DFT results

## the reaction CH3CH(CH3)O* → CH3CHCH3* + O* on N/Ti-terminated TiN(100)
rev-vdW-DF2 results
transition-state C–O bond length for the bond being broken: 2.30 angstrom
ν_imag of the transition state (magnitude, slab frozen): 277 cm-1
net Bader charge on the adsorbate in the activated complex: -0.76 e
zero-point energy correction to the forward activation energy: -0.13 eV

## reaction CO* → C* + O* on Si-terminated Mo3Si(110) precovered with 3.0 CO per nm², lateral cell area: 1.35 nm²
rev-vdW-DF2 results
transition-state C–O bond length for the bond being broken: 1.86 angstrom
ν_imag of the transition state (magnitude, slab frozen): 409 cm-1
net Bader charge on the adsorbate in the activated complex: -2.21 e
zero-point energy correction to the forward activation energy: -0.07 eV

## reaction CO* → C* + O* on Si-terminated TaSi2(10-12) precovered with 5.9 O per nm², lateral cell area: 1.53 nm²
rev-vdW-DF2 results
remark: the barrier may be too high, as the path starts above the reactants' lowest state; the surface itself rearranges
transition-state C–O bond length for the bond being broken: 1.85 angstrom
ν_imag of the transition state (magnitude, slab frozen): 425 cm-1
net Bader charge on the adsorbate in the activated complex: -2.54 e
zero-point energy correction to the forward activation energy: -0.05 eV

## HCHO* → CH2* + O* over the clean Al-terminated D023-ZrAl3(110) surface
rev-vdW-DF2 results
transition-state C–O bond length for the bond being broken: 1.79 angstrom
ν_imag of the transition state (magnitude, slab frozen): 556 cm-1
net Bader charge on the adsorbate in the activated complex: -1.87 e
zero-point energy correction to the forward activation energy: -0.06 eV